Calculated properties

Calculations on TaRhNiLi (I-4m2) (on the lattice of TaRhNiCu) with MACE-MPA-0 (machine-learned potential) yield a softest optical mode frequency at q = 0 (negative if unstable) of 128.1 cm-1.

Calculations on GaPbO3 (P-31m) with DFT (LDA) yield a softest optical mode frequency at q = 0 (negative if unstable) of 82.54 cm-1.

Calculations on Ag2Ga2STe3 (C2) (at 1.5 GPa) with DFT-HSE06 yield a softest optical mode frequency at q = 0 (negative if unstable) of 28.77 cm-1.

Calculations on Na2Pb2S3 (C2/m) (+1.5% uniaxial strain along [001]) with DFT-r2SCAN yield a softest optical mode frequency at q = 0 (negative if unstable) of 34.30 cm-1, a direction-averaged optical dielectric constant of 5.845 and a n_avg (long-wavelength limit, mean over directions) of 2.418.

With rVV10, we obtain for rhombohedral graphite (carbon) (R-3m) (+2.25% shear strain between [1-100] and [11-20]) a softest optical mode frequency at q = 0 (negative if unstable) of 859.6 cm-1.

With DFT-PBEsol, we obtain for PtAu4 (I4/m) (-0.75% biaxial strain in the (100) plane) a softest optical mode frequency at q = 0 (negative if unstable) of 83.78 cm-1.

With DFT-HSE06, we obtain for SnSe2 (I4/mcm) (remark: doubtful: differences from other cells or methods may come from unequal k-meshes, smearings or other settings) a softest optical mode frequency at q = 0 (negative if unstable) of -49.47 cm-1.

With DFT-HSE06, we obtain for CaCdGa3 (I-4m2) a softest optical mode frequency at q = 0 (negative if unstable) of 61.08 cm-1.

With DFT-HSE06, we obtain for HfMnCoGe (F-43m) a softest optical mode frequency at q = 0 (negative if unstable) of 192.1 cm-1.

With DFT-PBEsol, we obtain for HgS (mercury(II) sulfide) (Pmmn) a softest optical mode frequency at q = 0 (negative if unstable) of 18.14 cm-1.

Calculations on Cd2GeSiN4 (I-4) (on the lattice of Zn2GeSiN4) with DFT-PBEsol yield a softest optical mode frequency at q = 0 (negative if unstable) of 103.4 cm-1, a direction-averaged optical dielectric constant of 5.747, a n_avg (long-wavelength limit, mean over directions) of 2.397 and a signed birefringence (nε − nω) of -0.030.

Calculations on A15 Ta3Au (+0.5% uniaxial strain along [001]) with HSE12s yield a softest optical mode frequency at q = 0 (negative if unstable) of 78.87 cm-1.

With non-SCC DFTB (tight binding), we obtain for α-quartz SiO2 (P3221) (+6.75% shear strain between [1-100] and [0001]) a softest optical mode frequency at q = 0 (negative if unstable) of 75.13 cm-1.

With DFT-PBEsol, we obtain for 2H-YCuO2 a softest optical mode frequency at q = 0 (negative if unstable) of 36.12 cm-1, a directionally averaged lattice thermal conductivity κL at room temperature of 16.97 W/m-K, a κph(300 K) perpendicular to the c axis of 15.59 W/m-K, a lattice thermal conductivity κL along c at room temperature of 19.74 W/m-K and an average lattice thermal conductivity of the isotopically pure crystal at room temperature of 17.22 W/m-K.

With DFT-HSE06, we obtain for Y3GaAlN5 (I4mm) a softest optical mode frequency at q = 0 (negative if unstable) of -285.3 cm-1.

Calculations on Nb3Rh (Pm-3n) (-1% uniaxial strain along [110]) with DFT-PBEsol yield a softest optical mode frequency at q = 0 (negative if unstable) of 107.1 cm-1.

With MACE-MPA-0 (machine-learned potential), we obtain for VRuIrGa (F-43m) (at 1.5 GPa) a softest optical mode frequency at q = 0 (negative if unstable) of 167.8 cm-1.

Calculations on In6PSb5 (C222) (+2.25% shear strain between [100] and [010]) with DFT-r2SCAN yield a softest optical mode frequency at q = 0 (negative if unstable) of 40.35 cm-1.

Calculations on Mg5ZnO6 (P-4m2) (at 1.5 GPa) with DFT-PBEsol yield a softest optical mode frequency at q = 0 (negative if unstable) of 129.6 cm-1, a directionally averaged lattice thermal conductivity κL at room temperature of 25.37 W/m-K, a κph(300 K) perpendicular to the c axis of 24.13 W/m-K, a lattice thermal conductivity κL along c at room temperature of 27.85 W/m-K and an average lattice thermal conductivity of the isotopically pure crystal at room temperature of 26.62 W/m-K.

Calculations on HfO2 (C2/m) with DFT-HSE06 yield a softest optical mode frequency at q = 0 (negative if unstable) of 126.3 cm-1.

With DFT-r2SCAN, we obtain for MoPt (Pmma) (+1.2% shear strain between [010] and [001]) a softest optical mode frequency at q = 0 (negative if unstable) of 95.36 cm-1.

Calculations on Co8B3C (P422) with DFT-r2SCAN (remark: doubtful) yield a softest optical mode frequency at q = 0 (negative if unstable) of -39.61 cm-1.

With DFT-PBEsol, we obtain for SrPbO3 (C2/m) a softest optical mode frequency at q = 0 (negative if unstable) of 75.14 cm-1.

Calculations on SrAgIn2Ge (I4mm) with DFT-HSE06 yield a softest optical mode frequency at q = 0 (negative if unstable) of 66.17 cm-1.